DFT results

| Formula | Symmetry | Case | Method | Result |
|---|---|---|---|---|
| (11-20) potassium tantalum oxide surface | #148 | 10.9-Å-thick slab | r2SCAN+rVV10 | surface energy per unit area 0.76 J m⁻² |
| alpha-TeO2 | P41212 | Cr substituting for Te, 1 in 8 | DFT-PBEsol | substitution energy E_sub -1.06 eV |
| PdCuAg6 | Fmmm | - | DFT-r2SCAN | atomic volume 16.3 Å^3/atom |
| CrNi5 | #38 | - | BEEF-vdW | N(E) within ~0.4 eV of EF 1.573 states/eV per atom; spin polarization near the Fermi level -9.68 %; largest atomic spin magnetic moment 0.422 Bohr magnetons |